Simulation summary

Q: What does r²SCAN give for Al3As2Sb in Pmn21?
A: The mean electron effective mass is 0.33 electron masses.

Q: What does GGA-PBEsol give for Cs2AcLaSe4 in P2/m (remark: doubtful)?
A: The mean electron effective mass is 0.53 electron masses.

Q: What does DFT-LDA give for NaScCuAgCl6 in R3?
A: The mean electron effective mass is 2.30 electron masses.

Task: estimate the HSEsol+SOC result for Ag2HgSiSeTe3 in Cm.
Answer: mean electron effective mass 0.09 electron masses

Q: What does GGA-PBEsol give for ordered Mg0.5Zn0.5Hf0.5Ti0.5N2 in P2/m (remark: doubtful)?
A: The mean electron effective mass is 0.50 electron masses.

Q: What does rVV10 give for Pb3Bi2S6 in R-3m?
A: The mean electron effective mass is 0.24 electron masses.

Q: What does r²SCAN give for Cs2LiAlCl6 in Fm-3m?
A: The mean electron effective mass is 0.52 electron masses.

Q: What does GGA-PBEsol give for Sr2CN2BrI in Cm?
A: The mean electron effective mass is 0.40 electron masses.

Task: estimate the HSE result for CuHg2GaS4 in I-4.
Answer: mean electron effective mass 0.12 electron masses

Q: What does DFT-LDA give for LiY2C3O9F in P-6m2?
A: The mean electron effective mass is 1.18 electron masses.

Q: What does DFT-LDA give for Cs3Sc2AlSb3H3 in R3?
A: The mean electron effective mass is 1.02 electron masses.

Task: estimate the rev-vdW-DF2 result for Cd6MgS7 in R3m.
Answer: mean electron effective mass 0.12 electron masses

Q: What does r²SCAN give for Cs2MgI4 in I4/mmm?
A: The mean electron effective mass is 0.47 electron masses.

Q: What does WC give for LiLuS2 in P-3m1?
A: The mean electron effective mass is 0.50 electron masses.

Q: What does rVV10 give for W2MoS5Te in P3m1 (remark: doubtful: the gap is so narrow that the bands may be inverted)?
A: The mean electron effective mass is 0.45 electron masses.

Task: estimate the mBEEF result for ordered Sr0.25Ba0.75S in P4/mmm (remark: doubtful).
Answer: mean electron effective mass 0.49 electron masses

Task: estimate the AM05 result for In2Al3As3Sb2 in Imm2.
Answer: mean electron effective mass 0.05 electron masses

Q: What does r²SCAN give for ordered Sn0.5Si0.5HfO4 in Immm?
A: The mean electron effective mass is 0.42 electron masses.

Task: estimate the DFT-LDA result for NaIrS2 in R-3m.
Answer: mean electron effective mass 0.27 electron masses

Task: estimate the GGA-PBEsol result for Al5Sb3Te3 in Pmm2.
Answer: mean electron effective mass 0.20 electron masses

Q: What does GGA-PBEsol give for SrPbBr2Cl2 in P-4m2?
A: The mean electron effective mass is 0.42 electron masses.

Q: What does HSE give for RbLiTe in P-6m2?
A: The mean electron effective mass is 0.27 electron masses.

Q: What does r²SCAN give for ScAlTe3 in P2_1/m (remark: doubtful)?
A: The mean electron effective mass is 0.42 electron masses.

Task: estimate the DFT-LDA result for Ag2Al2SeS3 in C2.
Answer: mean electron effective mass 0.18 electron masses

Q: What does GGA-PBEsol give for Mg6S3OSe2 in P1?
A: The mean electron effective mass is 0.23 electron masses.

Q: What does GGA-PBEsol give for ordered CsK0.5Rb0.5Te in P-4m2?
A: The mean electron effective mass is 0.31 electron masses.

Task: estimate the DFT-LDA result for Cs2CdCl3I in I4mm.
Answer: mean electron effective mass 0.45 electron masses

Task: estimate the WC result for LiBaAs in P63/mmc (remark: doubtful).
Answer: mean electron effective mass 0.36 electron masses

Q: What does r²SCAN give for Lu2ZnTiO6 in R-3 (remark: doubtful)?
A: The mean electron effective mass is 2.14 electron masses.

Task: estimate the DFT-LDA result for Ba4Sr2Te5S in Cm (remark: doubtful).
Answer: mean electron effective mass 0.36 electron masses

Q: What does r²SCAN+D3(BJ) give for ordered AuInSe1.5S0.5 in Pm?
A: The mean electron effective mass is 0.33 electron masses.

Q: What does AM05 give for ordered Mg0.8Hg0.2Se0.4Te0.6 in Imm2?
A: The mean electron effective mass is 0.14 electron masses.